Simulation summary

hybrid DFT (HSE06) predicts that PbTm2Se4 (Pnma) (remark: 4f levels left out) has a calculated smallest valence-to-conduction band separation at the same k-point of 2.66 eV and a calculated band gap with SOC of 2.18 eV.

r2SCAN+D4 gives Sb2S (P-3m1) a shear modulus of 20 GPa and a Young's modulus (Y) of 50 GPa.